Crystal  Case  Method  Remark  Phonon frequency (below which 50% of the heat is carried) [THz]  Phonon mean free path (below which 50% of the heat is carried) [nm]
4H-silicon carbide  Pd-on-C substitution (Pd<sub>C</sub>), 4H, C(h) site, neutral defects at 1×10²⁰ cm⁻³, 300 K, RTA  HSE06 (partly with r2SCAN force constants) + T-matrix and Boltzmann transport  the same calculation in r2SCAN missed its lab check; from a small supercell, whose images affect the defect strongly  2.4  750